First-principles data

[ωB97X-D3(BJ)] pre-reactive complex for MoCl5 + B(OH)(OSiH3)2 → Mo(OB(OSiH3)2)Cl4 + HCl (gas phase), doublet; second reactant: a molecular model of boron's hydroxyl; surface modeled: silica: ΔS(298 K, 1 bar) relative to separated reactants = -178.1 J/(mol K), Σq_Hirshfeld (atoms of reactant 1) = -0.10 e, spin density summed over the first reactant's atoms = 0.98
[ωB97X-D3(BJ)] intermediate in the gas-phase formation of Rh(CH2CHCH2)2I and Al(CH2CHCH2)I2 from Rh(CH2CHCH2)3 and AlI3 via ligand exchange, singlet, with both the old and the new bonds: ΔS(298 K, 1 bar) relative to separated reactants = -188.0 J/(mol K), Σq_Hirshfeld (atoms of reactant 1) = 0.26 e
[ωB97X-D3(BJ)] reactant complex of the gas-phase abstraction Ni(tmeda)Cl2 + CH3 → Ni(CH3N(CH3)CH2CHN(CH3)CH3)Cl2 + CH4, doublet; tmeda: tetramethylethylenediamine (remark: spin-contaminated): ΔS(298 K, 1 bar) relative to separated reactants = -128.8 J/(mol K), bond length d_Ni–C of the additional bond between the two reacting species = 1.96 Å, Mayer bond order of the extra nickel–carbon bond connecting the two reactant fragments = 0.84, Σq_Hirshfeld (atoms of reactant 1) = -0.08 e, spin density summed over the first reactant's atoms = 1.31
[ωB97X-D3(BJ)] reactant complex of the gas-phase oxidative addition Mo(CH2CHCH2)Cp(CO) + NH3 → MoH(CH2CHCH2)(NH2)Cp(CO), singlet: ΔS(298 K, 1 bar) relative to separated reactants = -151.9 J/(mol K), Σq_Hirshfeld (atoms of reactant 1) = -0.23 e
[ωB97X-D3(BJ) (ωB97X-V for some structures)] gas-phase MoOF4···Si(O)(OSiH3)2 prereaction complex leading to MoO(OSiF(OSiH3)2)F3, singlet; second reactant: a molecular model of a silanone, which is an Si=O; surface modeled: silica: ΔS(298 K, 1 bar) relative to separated reactants = -179.4 J/(mol K)
[ωB97X-D3(BJ)] pre-reactive complex for HfI4 + SiH(OSiH3)3 → Hf(Si(OSiH3)3)I3 + HI (gas phase), singlet; second reactant: a molecular model of a hydride; surface modeled: silica: ΔS(298 K, 1 bar) relative to separated reactants = -197.0 J/(mol K), bond length d_Hf–O of the additional bond between the two reacting species = 2.31 Å, Mayer bond order of the extra hafnium–oxygen bond connecting the two reactant fragments = 0.30, Σq_Hirshfeld (atoms of reactant 1) = -0.02 e
[ωB97X-D3(BJ)] intermediate in the gas-phase formation of MoH(O)2I and BH2I from MoO2I2 and BH3 via ligand exchange, singlet, with both the old and the new bonds: ΔS(298 K, 1 bar) relative to separated reactants = -149.6 J/(mol K), bond length d_Mo–B of the additional bond between the two reacting species = 2.37 Å, Mayer bond order of the extra molybdenum–boron bond connecting the two reactant fragments = 0.37, bond length d_Mo–H of the additional bond between the two reacting species = 2.15 Å, Mayer bond order of the extra molybdenum–hydrogen bond connecting the two reactant fragments = 0.16, Σq_Hirshfeld (atoms of reactant 1) = 0.17 e
[ωB97X-D3(BJ)] reactant complex (RC) of the protolysis MoF5(g) + HI(g) → MoF4I(g) + HF(g), doublet: ΔS(298 K, 1 bar) relative to separated reactants = -130.5 J/(mol K), Σq_Hirshfeld (atoms of reactant 1) = -0.26 e, spin density summed over the first reactant's atoms = 0.99
[ωB97X-D3(BJ) (ωB97X-V for some structures)] pre-reactive complex for the oxidative addition reaction Ni(CO)3 + HI → NiHI(CO)3 in the gas phase, singlet: ΔS(298 K, 1 bar) relative to separated reactants = -113.8 J/(mol K)
[ωB97X-D3(BJ)] pre-reactive complex for gas-phase ligand exchange between TiF4 and SiH3N(CH3)2 to give Ti(N(CH3)2)F3 and SiH3F, singlet: ΔS(298 K, 1 bar) relative to separated reactants = -170.0 J/(mol K), Σq_Hirshfeld (atoms of reactant 1) = -0.23 e
[ωB97X-D3(BJ)] reactant complex of the gas-phase reaction Ru(EtCp)(dmpd) + Si(OH)4 → Ru(OSi(OH)3)(dmpd) + EtCpH, singlet; second reactant: a molecular model of a silanol, in a model with no Si-H; surface modeled: silica; EtCpH: 1-ethylcyclopentadiene, dmpd: 2,4-dimethylpentadienyl: ΔS(298 K, 1 bar) relative to separated reactants = -173.0 J/(mol K), Σq_Hirshfeld (atoms of reactant 1) = 0.07 e
[ωB97X-D3(BJ)] reactant complex (RC) of the protolysis ScBr3(g) + HI(g) → ScBr2I(g) + HBr(g), singlet: ΔS(298 K, 1 bar) relative to separated reactants = -123.1 J/(mol K), Σq_Hirshfeld (atoms of reactant 1) = -0.32 e
[ωB97X-D3(BJ)] gas-phase TiF4···Al(C2H5)3 adduct formed prior to ligand exchange to Ti(C2H5)F3 and Al(C2H5)2F, singlet: ΔS(298 K, 1 bar) relative to separated reactants = -140.4 J/(mol K), Σq_Hirshfeld (atoms of reactant 1) = 0.15 e
[ωB97X-D3(BJ)] intermediate local minimum on the gas-phase silylation path from Pt(CH2CHCH2)2 + Si2H6 to Pt(CH2CHCH2)(SiH3) + SiH3CH2CHCH2, singlet, whose only reacting bonds are the old Pt-C and the new Pt-Si: ΔS(298 K, 1 bar) relative to separated reactants = -163.4 J/(mol K), bond length d_Pt–Si of the additional bond between the two reacting species = 2.34 Å, Mayer bond order of the extra platinum–silicon bond connecting the two reactant fragments = 0.82, Σq_Hirshfeld (atoms of reactant 1) = 0.27 e
[ωB97X-D3(BJ)] Ga(CH3)2Cl···SiH2ClCH3 product complex formed by gas-phase ligand exchange between Ga(CH3)3 and SiH2Cl2, singlet: ΔS(298 K, 1 bar) relative to separated reactants = -153.7 J/(mol K), bond length d_Ga–Cl of the additional bond between the two reacting species = 2.68 Å, Mayer bond order of the extra gallium–chlorine bond connecting the two reactant fragments = 0.22, Σq_Hirshfeld (atoms of reactant 1) = 0.09 e
[ωB97X-D3(BJ)] reactant complex (RC) of the protolysis GeCl4(g) + N2H4(g) → GeCl3NHNH2(g) + HCl(g), singlet: ΔS(298 K, 1 bar) relative to separated reactants = -155.7 J/(mol K), Σq_Hirshfeld (atoms of reactant 1) = -0.26 e
[ωB97X-D3(BJ)] GeCl3CH3···Al(CH3)2Cl product complex formed by gas-phase ligand exchange between GeCl4 and Al(CH3)3, singlet: ΔS(298 K, 1 bar) relative to separated reactants = -150.0 J/(mol K), bond length d_Cl–Al of the additional bond between the two reacting species = 2.54 Å, Mayer bond order of the extra chlorine–aluminum bond connecting the two reactant fragments = 0.34, Σq_Hirshfeld (atoms of reactant 1) = -0.06 e
[ωB97X-D3(BJ)] reactant complex of the gas-phase reaction C6H5NH2 + Si(OH)3(Si(OH)3) → SiH(OH)3 + Si(OH)3(NHC6H5), singlet; second reactant: a molecular model of an oxygen vacancy, which is an Si-Si bond; surface modeled: silica: ΔS(298 K, 1 bar) relative to separated reactants = -178.0 J/(mol K), Σq_Hirshfeld (atoms of reactant 1) = 0.16 e
[ωB97X-D3(BJ)] reactant adduct of the vapor-phase abstraction step HfF4 + SiH3 → HfF3 + SiH3F, doublet: ΔS(298 K, 1 bar) relative to separated reactants = -116.2 J/(mol K), bond length d_Hf–Si of the additional bond between the two reacting species = 3.19 Å, Mayer bond order of the extra hafnium–silicon bond connecting the two reactant fragments = 0.19, Σq_Hirshfeld (atoms of reactant 1) = -0.15 e, spin density summed over the first reactant's atoms = 0.24
[ωB97X-D3(BJ)] AlHCl2···Al(CH3)2Cl product complex formed by gas-phase ligand exchange between AlCl3 and AlH(CH3)2, singlet: ΔS(298 K, 1 bar) relative to separated reactants = -172.7 J/(mol K), bond length d_Cl–Al of the additional bond between the two reacting species = 2.32 Å, Mayer bond order of the extra chlorine–aluminum bond connecting the two reactant fragments = 0.57, Σq_Hirshfeld (atoms of reactant 1) = 0.04 e
[ωB97X-D3(BJ)] reactant adduct of the vapor-phase abstraction step MoO2Cl2 + SiCl3 → MoO2Cl + SiCl4, doublet: ΔS(298 K, 1 bar) relative to separated reactants = -146.5 J/(mol K), Σq_Hirshfeld (atoms of reactant 1) = -0.01 e, spin density summed over the first reactant's atoms = 0.03
[ωB97X-D3(BJ)] the reactant complex of the gas-phase reaction Si(OCH3)3(CH2CH2CH3) + SiH3NHSiH3 → Si(OCH3)2(N(SiH3)2)(CH2CH2CH3) + CH3OH, singlet; second reactant: a molecular model of an imide bridge; surface modeled: silicon nitride: ΔS(298 K, 1 bar) relative to separated reactants = -173.7 J/(mol K), Σq_Hirshfeld (atoms of reactant 1) = 0.10 e
[ωB97X-D3(BJ)] entrance-channel complex of the gas-phase MoO2Br2 + Si(OSiH3)3 → MoOBr2 + Si(O)(OSiH3)3 reaction, doublet; second reactant: a molecular model of an E′ centre, which is a threefold Si with an unpaired electron; surface modeled: silica: ΔS(298 K, 1 bar) relative to separated reactants = -216.4 J/(mol K), bond length d_Mo–O of the additional bond between the two reacting species = 2.54 Å, Mayer bond order of the extra molybdenum–oxygen bond connecting the two reactant fragments = 0.15, Σq_Hirshfeld (atoms of reactant 1) = 0.07 e, spin density summed over the first reactant's atoms = 0.01
[ωB97X-D3(BJ)] reactant complex (RC) of the protolysis BBr3(g) + CH3OH(g) → BBr2OCH3(g) + HBr(g), singlet: ΔS(298 K, 1 bar) relative to separated reactants = -155.1 J/(mol K), Σq_Hirshfeld (atoms of reactant 1) = -0.37 e